Simulation summary

With DFT-r2SCAN, we obtain for SmMn2Ge2 (I4/mmm) a density of states within about 0.2 eV of the Fermi energy of 1.222 states/eV per atom, a spin polarization ratio near the Fermi energy of 62.17 % and a largest atomic spin magnetic moment of 5.346 μ_B. With DFT-PBEsol, we obtain for Au2CuBi (P4/mmm) a density of states within about 0.2 eV of the Fermi energy of 0.295 states/eV per atom and an average Fermi velocity of 8.480 10⁵ m/s. With DFT-r2SCAN, we obtain for Fr3Rb2AgSbP (R3m) a crystal density of 5.471 g/cm³, a nearest-neighbor distance averaged over all atoms of 3.265 Å, a unit-cell parameter a of 6.312 Å, a unit-cell parameter c of 29.05 Å and an average first-shell bond length around the Rb site of 4.112 Å. With DFT-PBEsol, we obtain for CuAu-I ordered InGaAs2 (P-4m2) a reflectivity at 589 nm of 41.10 %, a real refractive index (589 nm) of 3.877, an imaginary part of the refractive index at 589 nm of 1.595, a real refractive index (193 nm) of 0.981 and an imaginary part of the refractive index at 193 nm of 2.411.